Compound & Symmetry & Case & Theory & Remark & Result \\
\hline
orthorhombic NaAuO$_{2}$ & Cmcm & - & r2SCAN with spin–orbit coupling & - & undoped a-axis Seebeck coefficient at 900 K 104 μV/K; intrinsic b-axis thermopower at 900 K -824 μV/K; Seebeck tensor component S$_{cc}$ at 900 K without doping -415 μV/K \\
tetragonal Mg$_{4}$AgZn & I422 & - & r²SCAN & - & per cent change in a-axis length for a unit-cell volume change of 1 per cent 0.35; Δc/c$_{0}$ in percent at a ΔV/V$_{0}$ of 1% 0.30 \\
MgSn2O5 & Cmcm & electrons & HSE06 with spin–orbit coupling & - & S (900 K, doping 1e+18 cm⁻³) -484 μV/K; S (900 K, doping 1e+19 cm⁻³) -289 μV/K; S (900 K, doping 1e+20 cm⁻³) -119 μV/K \\
trigonal LaMnSbO$_{6}$ & P312 & - & r2SCAN+U & - & volume per atom 13 A^3/atom \\
CsNdP4O12 & P21 & - & r²SCAN & - & highest phonon frequency ω$_{max}$ 1350 cm^-1; frequency of the highest longitudinal optical (LO) mode at the Γ point 1350 cm^-1; first moment of the normalized phonon density of states 499 cm^-1; T$_{D}$ derived from the average phonon frequency 957 K; max. phononic bandgap width 91 cm^-1; phonon zero-point energy E$_{ZP}$ 92.8 meV/atom \\
tetragonal Ag$_{2}$PdF$_{6}$ & P4$_{2}$/mnm & - & r²SCAN & - & most intense Raman peak 439 cm^-1; percent area of the most intense Raman band 47; Raman efficiency of the strongest peak 120000 ×10⁻⁹ per cm per sr; total Raman scattering efficiency S 260000 ×10⁻⁹ per cm per sr; orientationally averaged clamped-ion permittivity 6.93 \\
tetragonal SrAlGeF & P4/nmm & - & r²SCAN & - & first moment of the normalized phonon density of states 196 cm^-1; T$_{D}$ derived from the average phonon frequency 376 K; max. phononic bandgap width 17 cm^-1; phonon zero-point energy E$_{ZP}$ 36.4 meV/atom; constant-volume specific heat (Cv, 298 K) 0.444 J g⁻¹ K⁻¹ \\
orthorhombic SrSiO$_{3}$ & Pna2$_{1}$ & T/K = 600 & r²SCAN & - & median free path ℓ of the phonons that carry heat 15 nm; κ-weighted median phonon speed 2.8 km s⁻¹; median heat-carrier lifetime 4.5 ps \\
Ba3ScB9O18 & P63/m & - & HSE06 & - & optical dielectric constant 2.83; RI 1.68; linear birefringence 0.112; sub-bandgap reflectance 0.065; electronic part of the polarisability (α$_{el}$) 33.0 Å³ per formula unit \\
sodalite-type Ca$_{4}$Al$_{6}$O$_{12}$S & I$\bar{4}$3m & - & r²SCAN & signs depend on the cell's orientation & d14 coefficient for second-harmonic generation -0.56 pm/V \\
orthorhombic ordered Mg$_{0.25}$Cd$_{0.75}$O & Pmmm & - & r²SCAN & - & centroid of the Mg-projected phonon DOS 248 cm^-1; centroid of the Cd-projected phonon DOS 137 cm^-1; centroid of the O-projected phonon DOS 341 cm^-1 \\
trigonal AgScS$_{2}$ & P$\bar{3}$m1 & - & r2SCAN with spin–orbit coupling & The undoped crystal's own electrons and holes change the coefficient by 10 μV/K or more up to 10¹⁸ per cm³ at 900 K, and the second set's often at heavier doping and lower temperature too. Those values hang on the gap, and on giving electrons and holes the same relaxation time. r2SCAN usually makes a gap too narrow. HSE06 gives these bands a gap of 1.91 eV & σ$_{aa}$/τ at zero doping and T = 600 K 5.2e-05 ×10¹⁸ per Ω m s; σ$_{aa}$/τ at zero doping and T = 900 K 0.0070 ×10¹⁸ per Ω m s; σ$_{c}$/τ (undoped, 600 K) 4.8e-05 ×10¹⁸ per Ω m s; σ$_{c}$/τ (undoped, 900 K) 0.0068 ×10¹⁸ per Ω m s \\
Co(IO3)2 & P21 & - & r²SCAN & without LO-TO splitting & highest Γ-point phonon frequency 790 cm^-1 \\
monoclinic Cr$_{2}$TiS$_{4}$ & C2/m & - & r²SCAN & - & centroid of the Cr-projected phonon DOS 221 cm^-1; centroid of the Ti-projected phonon DOS 202 cm^-1; centroid of the S-projected phonon DOS 261 cm^-1 \\
KBPO4F & Cc & electrons & HSE06 with spin–orbit coupling & - & S (600 K, doping 1e+18 cm⁻³) -507 μV/K; S (600 K, doping 1e+19 cm⁻³) -311 μV/K; S (600 K, doping 1e+20 cm⁻³) -134 μV/K \\
orthorhombic Ca$_{2}$LaTaN$_{4}$ & Pmn2$_{1}$ & T/K = 300 & r²SCAN & - & size of cubic forces relative to harmonic forces in per cent for classical thermal motion 15; four-phonon scattering as a percentage of all scattering of heat-carrying phonons 4; coherence contribution to lattice thermal conductivity in percent 2 \\